DFT results

## tetragonal Rh-Au-Zn compound RhAu2Zn4 in I4/mmm, no. 139
AM05 results
calculated band gap: 0.00 eV

## WAl3 in Pm-3m
WC results
V/N: 15.1 Å^3/atom

## cubic HfRu3B (hafnium ruthenium boride) in Pm-3m, no. 221
rev-vdW-DF2 results
density of states N(E) averaged over approximately EF ± 0.2 eV: 0.539 states/eV per atom

## Co3CuAl2 in P4mm, -3% biaxial strain in the (001) plane
optB88-vdW results
magnetization M: 0.40 Bohr magnetons per atom

## orthorhombic Sn3Pb2Si3 (tin lead silicide) in Amm2, no. 38
r²SCAN+SOC results
formation energy: 0.25 eV/atom

## CaPb2SnTe4 in P4/mmm, -2.4% biaxial strain in the (001) plane
DFT (LDA) results
V/N: 30.0 Å^3/atom

## RuO4 in I-42m, at 6 GPa
vdW-DF-C09 results
remark: without LO-TO splitting
highest phonon wavenumber at q = 0 (without LO–TO splitting): 965 cm^-1

## hexagonal Mg-Ga compound MgGa2 in P6/mmm, no. 191
PET-OMat-S (machine-learned potential) results
elastic stiffness constant C44: 11.22 GPa
Poisson's ratio (Voigt–Reuss–Hill average): 0.445

## triclinic NaGe2H3O5 in P1, no. 1
hybrid DFT (HSE06) results
conduction-band effective mass: 0.50 m_0

## tetragonal Pt-Ni-Cu-Al compound PtNiCuAl3 in P4mm, no. 99
hybrid DFT (HSE06) results
V/N: 13.2 Å^3/atom

## tetragonal Li2ScBS4 in I-4, no. 82
MACE-MPA-0+D3(BJ) (machine-learned potential) results
formation energy: -1.24 eV/atom

## GaIn3As2PSb in Pm
PET-OMat-S (machine-learned potential) results
bulk modulus B: 47 GPa

## tetragonal La-Zn compound LaZn4 in I4/mmm, no. 139
DFT-PBEsol results
density of states N(E) averaged over approximately EF ± 0.2 eV: 0.335 states/eV per atom
Drude plasma energy ħω_p averaged over directions: 4.932 eV
ωp (basal plane): 4.567 eV
ħω_p,c: 5.591 eV
product of resistivity and electron mean free path, averaged over directions: 15.58 10⁻¹⁶ Ω m²
basal-plane ρλ: 18.14 10⁻¹⁶ Ω m²

## tetragonal Zr-Hf-Ru compound Zr4HfRu in P4/mmm, no. 123
optB88-vdW results
formation energy: -0.21 eV/atom

## AuZn2AlTe4 in I-42m
DFT-PBEsol results
remark: doubtful
average electronic part of the relative permittivity: 10.76
lattice thermal conductivity κL along c at room temperature: 2.057 W/m-K
n_avg (long-wavelength limit, mean over directions): 3.280

## AcScWO6 in P312
DFT (r2SCAN) results
formation energy: -3.26 eV/atom

## tetragonal Ba-Ag-Ga compound BaAgGa3 in I4mm, no. 107, +2.4% biaxial strain in (001), no Poisson relaxation
DFT (r2SCAN) results
density of states N(E) averaged over approximately EF ± 0.2 eV: 0.417 states/eV per atom
energy relative to the unstrained structure: 9.256 meV atom⁻¹
average of the two in-plane principal stresses (tension taken as positive): 2.526 GPa

## cubic Pt6AuSb (platinum gold antimonide) in Fm-3m, no. 225
WC results
density of states N(E) averaged over approximately EF ± 0.2 eV: 0.868 states/eV per atom

## trigonal Ga8TeSe7 in P3m1, no. 156, +0.75% uniaxial deformation along [11-20]
B3LYP+SOC results
calculated direct band gap: 1.385 eV

## cubic Hf-Ru-Ir-In compound HfRuIrIn in F-43m, no. 216
DFT-PBEsol results
V/N: 16.3 Å^3/atom

## orthorhombic SrAlGaS4 (strontium aluminum gallium sulfide) in I222, no. 23
optB88-vdW results
remark: doubtful
directional harmonic mean hole mass ⟨1/mh*⟩⁻¹: 0.909 m_0

## rhombohedral NaGdSe2 (sodium gadolinium selenide) in R-3m, no. 166, biaxially strained by -0.8% in the (0001) plane
DFT-PBEsol results
lowest zone-center optical phonon frequency (negative if imaginary): 110.1 cm^-1

## rhombohedral CsMgZnBO3Br2 in R3, no. 146
hybrid DFT (HSE06) results
formation energy: -2.16 eV/atom

## cubic Ir-Rh-In compound Ir3RhIn4 in Im-3m, no. 229
DFT-PBEsol results
V/N: 16.5 Å^3/atom